G0W0@ωB97X-D3(BJ)//ωB97X-D3(BJ) gives gaseous CoCl2(NMe3) (name: dichloro(trimethylamine)cobalt) (remark: not checked against measurements) a binding energy of occupied level 31 (counted from the highest, with levels of like energy grouped) of 30.1 eV.
harmonic transition-state theory on rev-vdW-DF2 gives the transfer of one hydrogen atom from Ni(CH2CHCH2)2* to the surface, leaving Ni(CH2CHCH2)(CH2CHCH)*, on NiAl(110) (Al/Ni-terminated, 6.4 preadsorbed CH3/nm²) (0.94 nm² cell) (remark: this method missed its lab check on clean surfaces' barriers; the barrier may be far too high, as the path may not begin at the reactant's lowest pose; may be too fast, as any rise to the separated fragments isn't counted) a log10 of the forward rate constant in s⁻¹ (200 °C) of 0.2, a log10 of the forward rate constant in s⁻¹ (300 °C) of 2.2, a log10 of the forward rate constant in s⁻¹ (400 °C) of 3.6 and a log10 of the reaction probability per collision from the gas (300 °C, if the layer doesn't block it) of -9.4.
rev-vdW-DF2 gives an ordered monolayer of the thiol C6H6S (R-SH → RS* + ½ H2, R = phenyl) on clean Ru(0001) (remark: not checked against measurements; a small difference, which magnifies errors; at one density or more, a ring has leant over, and binds through its carbons) a reaction energy per added molecule (on going from 3.17 to 3.97 per nm², negative if favourable) of -1.9 eV and a reaction energy per added molecule (on going from 3.97 to 4.54 per nm², negative if favourable) of -1.4 eV.
HSE06 hybrid DFT gives Hf on Si's site next to Mg on Si's site in alpha-quartz SiO2 (P3221) (charge -1, spin 1/2, about C1 symmetry) (remark: HSE06, which gave the structure, may spread the hole too far) a net spin on all the Hf atoms of 0.00 electrons, a net spin on all the Mg atoms of -0.01 electrons, a net spin on all the O atoms of 1.01 electrons and a net spin on all the Si atoms of 0.00 electrons.
r2SCAN meta-GGA gives a Zn atom (bonded to 4 O; 3.11 Å from the defect) at interstitial H (charge -1; as a hydroxyl; nearest metals Zn at 2.2 Å, Zn at 2.4 Å, Zn at 2.5 Å, Zn at 2.5 Å and Zn at 2.6 Å) in amorphous ternary oxide containing indium and zinc in a mole ratio of 1 to 2 (remark: such values missed their lab check; a learned potential made the glass; it may ionize in a larger cell; metals trap two of the electrons, and in HSE06 such forms are almost never as stable as charge +1; includes a lasting rearrangement of the glass) a quadrupole coupling C_Q of ⁶⁷Zn of 40.9 MHz and a field-gradient asymmetry η of 0.32.
r²SCAN on r²SCAN+rVV10 geometries gives an N atom (bonded to 2 C and Hf, and to Ta of the surface; N-C 1.47 Å, N-Hf 2.29 Å, N-surface Ta 2.30 Å; one of 2 alike) of intact adsorbed Hf(NMe2)4 on distorted cubic TaN(100) without adsorbates (coverage 0.65 per nm²) (remark: the thin slab distorts; the surface is metastable, as it has a lower form) a Bader charge of N (ground state) of -1.28 e.
r²SCAN ΔSCF on r²SCAN+rVV10 geometries gives a surface O atom (bonded to Ti, and to Ti of the adsorbate; 0.4 Å above the adsorbate-free surface's top heavy atom) beside the adsorbed product of the step O-TiCl3* + H2O → O-TiCl2(OH)* + HCl (earlier: TiCl4 binds at O-H and loses Cl as HCl) on hydroxylated anatase TiO2(001) surface (4.7 terminal OH/nm²) (coverage 0.78 per nm²) (remark: its lab check passed, but had no case like this; the real surface's full reconstruction is left out; the product may have lower forms) a core-level O 1s binding energy (from the vacuum level of the adsorbate-free surface, calibrated to one measured line) of 535.75 eV, a core-level O 1s binding-energy shift (relative to the substrate's own line) of 0.10 eV, an initial-state part of the O 1s shift (relative to the substrate's own line) of -0.12 eV and a final-state (screening) part of the O 1s shift (relative to the substrate's own line) of 0.22 eV.
LAK on r²SCAN+rVV10 geometries gives 2H-MoSe2 (space group P63/mmc) with Mn replacing 4.17% of the Mo atoms (6.7×10²⁰ cm⁻³) (bulk layered crystal, periodic array of neutral dopants, at the undoped r2SCAN+rVV10 lattice, site symmetry mm2, no spin-orbit coupling) (remark: not checked against measurements; another form is close in energy, and other methods may prefer it) a magnetic moment per dopant of 1 μB, a magnetic moment on Mn of 2.73 μB and a magnetic moment on Mn's neighbors of -0.51 μB.
r²SCAN+rVV10 predicts that the reaction Hf-O + H2S → Hf-SH + H-O of one molecule with one Hf-O bond in amorphous-phase HfSiO4 (at one 2.06 Å bond picked as typical, with the attacked Hf bonded to 6 O, and the leaving O to 3 Hf at angles of 111° and 115° to the bond, with the molecule beside it, before it reacts) (remark: a learned potential made the glass; other bonds change too) has a distance from the attacked Hf to the leaving O of 2.04 Å, a distance from the attacked Hf to the molecule's S of 3.08 Å, a distance from the molecule's S to the transferred H of 1.36 Å and a distance from the leaving O to the transferred H of 2.65 Å.
B3LYP-D4/C-PCM predicts that INT1 of the H3O⁺-assisted cleavage of the Si-N bond by H3PO4 in the Si₃N₄ cluster model Si(NH2)F2-NHSiH3 in water (3 further explicit waters, etchant at 1 mol/L, its parts already together, associative path; at this point: adduct) has a Si-N distance (bond to the leaving group) of 1.701 Å, a Si-O distance (new bond) of 1.753 Å and an angle between the new bond and the bond to the leaving group of 92 degrees.
r²SCAN with HSE06 band edges gives titanium incorporated on the zinc sublattice in zinc-blende ZnS (remark: less sure for a partly filled d or f shell; the host's gap may be too narrow; this method missed its lab check) a transition level above valence band (+2/+1) of 0.95 eV, a transition level below conduction band (+2/+1) of 2.43 eV, a transition level above valence band (+1/0) of 1.95 eV and a transition level below conduction band (+1/0) of 1.43 eV.
r²SCAN+rVV10//rev-vdW-DF2 predicts that IrF4 on Ir(100) (remark: the same calculation in rev-vdW-DF2 missed its lab check) has an adsorption energy (negative if bound) of -3.37 eV and a formation energy (against Ir(s), HF(g) and H2(g)) of 1.25 eV.
r2SCAN meta-GGA predicts that an O atom (bonded to 2 Ga and 1 Zn; 2.89 Å from the defect) at interstitial H (charge +1; as a hydroxyl; nearest metals Zn at 2.5 Å, Zn at 2.5 Å, Zn at 2.5 Å, Zn at 2.8 Å and Zn at 2.8 Å) in amorphous ternary oxide containing gallium and zinc in a mole ratio of 1 to 2 (remark: such values missed their lab check; a learned potential made the glass) has a quadrupole coupling C_Q of ¹⁷O of 5.59 MHz and a field-gradient asymmetry η of 0.46.
r2SCAN meta-GGA gives diffusion of the B interstitial or interstitialcy along the Σ3 (112)[1-10] symmetric tilt grain boundary in diamond-cubic Si (charge 0) (remark: not checked against measurements) a migration barrier (along [1-10]) of 1.09 eV and a migration barrier (along [11-1]) of 1.34 eV.
r²SCAN ΔSCF on r²SCAN+rVV10 geometries gives a C atom (in CH3O; bonded to 3 H and O) of the adsorbed product of the step MeOH → OMe* + H* (MeOH dissociates at a bond to H) on clean (110)-oriented GaAs surface (coverage 0.74 per nm²) (remark: its lab check passed, but had no case like this; the product may have lower forms) a core-level C 1s binding energy (from the vacuum level of the adsorbate-free surface, calibrated to one measured line) of 290.42 eV.
PBEsol (partly with r²SCAN force constants) + T-matrix and Boltzmann transport predicts that magnesium at an interstitial site in carbon (C) (Fd-3m) (charge -2, no free-carrier scattering) (remark: the same calculation in r2SCAN missed its lab check on dopants that give free carriers; from a small supercell, whose images affect the defect strongly) has a lattice thermal conductivity at 300 K (1e17 defects/cm³) of 2290 W/(m K), a lattice thermal conductivity at 300 K (1e18 defects/cm³) of 2070 W/(m K), a lattice thermal conductivity at 300 K (1e19 defects/cm³) of 1250 W/(m K) and a lattice thermal conductivity at 300 K (1e20 defects/cm³) of 455 W/(m K).
r²SCAN on r²SCAN+rVV10 geometries gives 2H-MoTe2 (space group P63/mmc) with Re replacing 3.12% of the Mo atoms (4.1×10²⁰ cm⁻³) (bulk layered crystal, periodic array of neutral dopants, at the undoped r2SCAN+rVV10 lattice, site symmetry mm2, no spin-orbit coupling) (remark: not checked against measurements; another form is close in energy, and other methods may prefer it; other states lie between the host-like edges) a computed change in the band gap on doping (between the host-like band edges) of 0.000 eV.
PBEsol ΔSCF on r²SCAN geometries predicts that S on O's site next to a vacancy of Ga in β-Ga2O3 (C2/m) (charge -3, on the Ga site with 4 O at 1.84 to 1.87 Å, the Ga site with 4 O at 1.84 to 1.87 Å, the Ga site with 4 O at 1.84 to 1.87 Å and the O site with 3 Ga at 1.84 to 1.94 Å, atom: O with 3 Ga at 1.89 to 1.93 Å, 2.0 Å from the defect) (remark: such values missed their lab check) has a core-level O 1s binding-energy shift (relative to the same site in the perfect crystal) of -1.93 eV and a core-level O 1s binding-energy shift (relative to the mean over O's sites in the perfect crystal) of -1.82 eV.
r²SCAN+rVV10 with PBEsol's Born charges and ε∞ gives anatase TiO2:Lu,H (1 Lu replacing Ti, 1 interstitial H, 16-formula-unit cell) (lowest arrangement found, stress-free, space group Pm, the ideal anatase cell's axes a ≤ b, single domain at 0 K and fixed strain) (remark: this method missed its lab check; seems to include a switch that may be irreversible) a permittivity between fields of ±1 MV/cm (along a) of 74.0, a polarization induced by 1 MV/cm (along a, in the stiffer sense) of 4.98 μC/cm², an energy density stored at 1 MV/cm (along a, in the stiffer sense) of 2.43 J/cm³, a polarization induced by 1 MV/cm (along a, in the softer sense) of 7.95 μC/cm² and an energy density stored at 1 MV/cm (along a, in the softer sense) of 3.31 J/cm³.
r2SCAN meta-GGA gives vacant O site near the boundary between non-crystalline HfO2 and non-crystalline Al2O3 (0.9 Å into the amorphous HfO2 from interface 1) (remark: one site in one model; a metastable level in HSE06; the defect moves or rebonds away from this site; a nearby site is lower; a lower state of another sort isn't counted; a lower structure may be missing; the same calculation in HSE06 missed its lab check) a transition level above valence band of amorphous HfO2 (+2/+1) of 4.09 eV.
PBE0-D3(BJ)/SMD//B3LYP-D4 gives the aqueous cleavage of the Ge-O bond of Ge(GeH3)2(OH)-OGeH3 (a cluster model of germanium's native oxide) by acid hydrolysis with H3O⁺ (3 further explicit waters, etchant at 1 mol/L, associative path) (remark: this method missed its lab check) a Gibbs energy of the reactant complex relative to the separated reactants (25 °C) of 10.4 kJ/mol, a Gibbs energy of the first transition state relative to the separated reactants (Ge-O forms, 25 °C) of 34.0 kJ/mol, a Gibbs energy of the intermediate relative to the separated reactants (adduct, 25 °C) of 33.6 kJ/mol, a Gibbs energy of the second transition state relative to the separated reactants (Ge-O breaks and H transfer, 25 °C) of 30.6 kJ/mol and a Gibbs energy of the product complex relative to the separated reactants (25 °C) of 16.0 kJ/mol.
r2SCAN meta-GGA gives platinum at the coincidence-lattice interface of copper (111) with the tantalum-terminated (0001) face of WC-type TaN (one solute atom per 0.66 nm², matched at 4:3 surface cells, rotated by 30°, TaN strained by -0.6% and -0.6%) (remark: not checked against measurements; an idealized interface, with no sites tried inside the TaN; the host has moments that may be an artifact; the conductor would break within itself first) a free-surface segregation energy from a substitutional site in bulk Cu (negative if bound) (solute on the Cu fracture surface) of -0.17 eV.
RPBE//rev-vdW-DF2 gives the reaction SiHCl3* → SiCl3* + H* on Co/Si-terminated CoSi(100) precovered with 8.5 Cl per nm² (1.17 nm² cell) (remark: the layer rearranges into a higher form than its reference, and a lower one may exist; any barrier to entering the layer is left out) an energy of the transition state relative to the gas-phase reactant of 3.79 eV.
HSE06 hybrid DFT gives a Ga vacancy near the Al2SiO5/GaN(0001) interface (6.1 Å into the GaN from interface 1, the Ga face, (0001), of GaN against Al2SiO5, at a site bonded to 4 N) (remark: one site in one model; the defect moves or rebonds away from this site; this method missed its lab check; includes rebonding) a mass-weighted displacement ΔQ between the charge states (+2/0) of 13.3 amu^½ Å.
ωB97M-V/SMD//B3LYP-D4 predicts that the second intermediate in the aqueous cleavage of the Si-O bond of Si(OH)F2-OSiH3 (a cluster model of SiO2) by OH⁻ (6 further explicit waters, etchant at 1 mol/L, associative path; at this point: adduct) has a Si-O Wiberg bond order (bond to the leaving group) of 0.67, an intrinsic atomic orbital charge on the central Si of 1.93 e and an intrinsic atomic orbital charge on the leaving O of -1.03 e.
HSE06 on r²SCAN geometries gives the recoil ejection of SO2 from the surface of monolayer of MoS2, then modified (added O: 11.5 per nm²) (kick along the outward normal to the group SO2 as a whole, which has 2 S-O bonds to the surface and whose S lies 3.55 Å below the highest atom, 1.40 nm² cell at 0 K) (remark: not checked against measurements) a frozen-atom removal energy (to take neutral SO2 far away with every atom frozen) of 5.02 eV.
r²SCAN ΔSCF on r²SCAN+rVV10 geometries predicts that a C atom (in CO; bonded to O, and to 4 W of the surface) of the adsorbed product of the step CCTBA → CO* + C11H10Co2O5* (CCTBA dissociates at its Co-C bond) on clean W(110) (coverage 0.88 per nm²) (remark: its lab check passed, but had no case like this; the product may have lower forms) has a core-level C 1s binding energy (from the Fermi level, calibrated to one measured line) of 284.70 eV.
DFT (PBEsol) gives Ag at the Σ9 (114)[1-10] symmetric tilt grain boundary in fcc Rh (0.82 solute atoms per nm²) (remark: the same calculation in r2SCAN missed its lab check) a segregation energy from its most stable site in bulk Rh (negative if bound) (most stable site) of -0.75 eV.
r²SCAN+rVV10 predicts that the reaction Hf-O + NH3 → Hf-NH2 + H-O of one molecule with one Hf-O bond in amorphous-phase La2Hf2O7 (at one 2.02 Å bond picked as typical, with the attacked Hf bonded to 6 O, and the leaving O to 2 Hf and 1 La at angles of 104° and 138° to the bond, with the molecule beside it, before it reacts) (remark: a learned potential made the glass; other bonds change too) has a Bader charge of the attacked Hf of 2.60 e, a Bader charge of the leaving O of -1.34 e, a Bader charge of the molecule's N of -1.33 e and a Bader charge of the transferred H of 0.48 e.
r2SCAN meta-GGA gives the Si_2O≡Si• dangling bond with added SH, near the Al2O3/Si(001) interface (0.6 Å into the Si from interface 2, the lower (001) face of Si against Al2O3) (remark: one site in one model; shallow levels aren't counted; a lower structure may be missing; the passivant also bonds to other atoms) a stable charge across the gap of Si of 0.00 e.
DFT (PBEsol) predicts that lanthanum incorporated on the carbon sublattice in 4H-silicon carbide (4H polytype, hexagonal (h) C site, charge +3, La relaxed off the site) (remark: from a small supercell, whose images affect the defect strongly) has a distance from La to Si (the 2 nearest Si among the neighbors of La and of its starting site) of 2.46 Å, a stretching force constant between La and Si (the 2 nearest Si among the neighbors of La and of its starting site) of 14.3 eV/Å², a distance from La to C (the 4 nearest C among the neighbors of La and of its starting site) of 2.58 Å, a stretching force constant between La and C (the 4 nearest C among the neighbors of La and of its starting site) of 3.7 eV/Å², a distance from La to Si (the 3rd nearest Si among the neighbors of La and of its starting site) of 2.71 Å and a stretching force constant between La and Si (the 3rd nearest Si among the neighbors of La and of its starting site) of 8.4 eV/Å².
ωB97X-D3(BJ) gives the gas-phase protolysis Sc(Me-amd)Cp2 + HCOOH → Sc(HCOO)Cp2 + HMe-amd (HMe-amd: N,N'-dimethylacetamidine, Me-amd: N,N'-dimethylacetamidinate) a Sc-N distance (reacting bond in the first reactant) of 2.18 Å, a Sc-N Mayer bond order (reacting bond in the first reactant) of 1.16, a Hirshfeld charge on the Sc in the first reactant of 0.42 e, a H-O distance (reacting bond in the second reactant) of 0.97 Å and a H-O Mayer bond order (reacting bond in the second reactant) of 0.95.